Within PBEsol+DMFT, Cl6CsNiRh (P-31m) is found to have a computed E_gap of 1.03 eV.
Within HSE06 hybrid DFT, CoPdAu2In (P3m1) is found to have a computed E_gap of 0.00 eV.
Hf7Co6 (R-3m) was studied in HSE06 hybrid DFT, where its computed E_gap equals 0.00 eV.
InScSe3 (R3m) (on the lattice of YInSe3) was studied in HSE06+D3(BJ), where its computed E_gap equals 1.51 eV.
Within optB86b-vdW, Au3Zn (Immm) is found to have a computed E_gap of 0.00 eV.
CuInO (Cmme) was studied in PBEsol+D3, where its computed E_gap equals 0.00 eV.
Within LDA (VWN), VWZr2C4 (R-3m) is found to have a computed E_gap of 0.00 eV.
Within HSE06+D3, C10H9N3 (P-1) (at 1 GPa) is found to have a computed E_gap of 3.51 eV.
Within rev-vdW-DF2, Ag2BiF8 (C2/m) is found to have a computed E_gap of 0.00 eV.
CuInO6Sn2 (R3) (-2% uniaxial strain along [11-20]) was studied in r2SCAN meta-GGA, where its computed E_gap equals 0.00 eV.
C4H7I2NTe2 (Cc) (+2.4% uniaxial strain along [001]) was studied in HSE06 hybrid DFT, where its computed E_gap equals 2.76 eV.
Within M06-SX, CuInO6Si2 (R3) (+1% biaxial strain in the (0001) plane) is found to have a computed E_gap of 2.89 eV.
Within RS-DDH, Ge2O6Ti (P-31m) (on the lattice of ZrGe2O6) is found to have a computed E_gap of 3.41 eV.
Fe7Pb (I4/mmm) was studied in DFT-LDA, where its computed E_gap equals 0.00 eV.
BrClCs6O2 (Cmmm) was studied in HSE06 hybrid DFT, where its computed E_gap equals 1.71 eV.
Within CAM-B3LYP, RbSe2Yb (R-3m) (-1% biaxial strain in the (0001) plane) (remark: 4f levels left out) is found to have a computed E_gap of 5.58 eV.
Within PBEsol+DMFT, Ag2Co2Cu3 (R3m) (at 3 GPa) is found to have a computed E_gap of 0.00 eV.
Cu4S6SnZr (Cm) was studied in GW (G₀W₀@r2SCAN), where its computed E_gap equals 0.48 eV.
Within r2SCAN+D3(BJ), As4Pt4Zr3 (I-42m) (on the lattice of Zr3Pt4Sb4) is found to have a computed E_gap of 0.40 eV.
Within HSE06@PBE, BBe2Cl2KO3 (R32) is found to have a computed E_gap of 7.12 eV.
Co2HfRu2Sc2Ti (P4mm) was studied in MGGAC, where its computed E_gap equals 0.00 eV.
Al2AsGa4Sb5 (C2) (+0.5% biaxial strain in the (001) plane) was studied in M06-2X, where its computed E_gap equals 3.31 eV.
Within GW (G₀W₀@r2SCAN), InCu3Se2 (C2/m) is found to have a computed E_gap of 0.42 eV.
AlInSe2 (I-42d) (at 1 GPa) was studied in r2SCAN meta-GGA, where its computed E_gap equals 1.53 eV.